Simulation summary

O dangling bond (backed by one Ge) with Cl in place of the O near the interface of GeO2 on Ge(001), d<sub>int</sub> = 5.0 Å (in a-GeO<sub>2</sub>, from interface #2)
functional: HISS
remark: one site in one model; shallow levels aren't counted
stable charge across the gap of Ge: 0.00 e